Simulation summary

crystal & case & method & remark & result \\
\hline
clean tungsten (110) surface & inhibitor layer of ethanethiol (bound by EtSH → C2H5S* + ½ H2), 1.48 nm² cell, 0.7 molecules per nm² & r2SCAN+rVV10 & - & average length of the S–W bonds anchoring the molecules to the surface 2.43 angstrom; mean Bader charge of the largest adsorbed fragment of a molecule -0.58 e; change in the cell's dipole moment from the uninhibited surface (positive if its positive end points outward) 0.53 e Å \\
low-density a-InGaZnO₄ (ρ = 5.24 g/cm³) & Ga atom (bonded to 5 O at 1.88 to 1.97 Å), defect-free, quenched sample 8 & HSE06 on r2SCAN geometries & such values missed their lab check; a learned potential made the glass & ⁷¹Ga QCC (C_Q) 10.0 MHz \\
hydrogen-passivated Si(100)-2×1 surface with a single H on every dimer atom & C atom (in C5H9O2; bonded to 2 C and O) of reacted acetylacetone (enol) (turned into C5H9O2 (with H from the slab, on Si)), coverage 0.85 per nm² & r2SCAN on r2SCAN+rVV10 geometries & other products may be lower & initial-state Bader charge of C (no core hole) 0.48 e; net Bader charge of the core-ionized carbon atom, core-hole charge included -0.60 e; core-hole-induced increase in the adsorbate's Bader electron count (overestimates CT) 0.12 \\
low-cristobalite SiO₂(101) carrying 4.9 single silanol (≡Si–OH) sites per nm² & etch step (*CH2)2(*O)SiF + HF(g) → (*CH2)2SiF2 + *OH (HF breaking the Si-O back bond; CH2 in place of two of the site's O neighbours), 1.63 nm² cell & r2SCAN+rVV10 & - & vacuum-referenced highest occupied eigenvalue of the slab prior to the step -7.67 eV; vacuum-aligned LUMO level of the starting slab -1.38 eV; transition-state shift in the cell's outward dipole moment, referenced to the surface before the step -0.34 e Å \\
gaseous SiH3(hfac) & name: (hexafluoroacetylacetonato)silane & B2GP-PLYP-D3(BJ)//ωB97X-D3(BJ) & not checked against measurements & vertical ionization energy 10.60 eV; IE_ad (cation made up of loosely associated fragments) 9.14 eV; EA (vertical) 1.06 eV; adiabatic electron affinity (EA_a) 1.91 eV; vertical detachment energy (VDE) of the anion 2.69 eV \\
baddeleyite-type hafnium oxide & interstitial hafnium, net spin 1 μB at charge +3 and 0 μB at charge +2 & hybrid DFT (HSE06) & the host also self-traps holes; such values missed their lab check & FWHM at 0 K of the luminescence from hole capture by a centre of charge +2 0.45 eV \\
otherwise pristine Si(001)-2×1 surface except for one As atom located just underneath the site & reaction H* + H* → H2(g) (recombinative desorption) at neighbouring atoms of two dimers in one row (Si-H and Si-H), 2.36 nm² cell & HSE06-D3(BJ)//r2SCAN+rVV10 & not checked against measurements; a bare dimer is flat rather than buckled in some state; includes a rearrangement after desorption; its electronic state is in doubt & desorption energy of the gaseous product -0.21 eV \\
acac adsorbed on Mo(321) & acac: acetylacetonate & rev-vdW-DF2 & this method missed its lab check & formation energy taking CH₄(g), H₂O(g) and H₂(g) as reference states 1.90 eV \\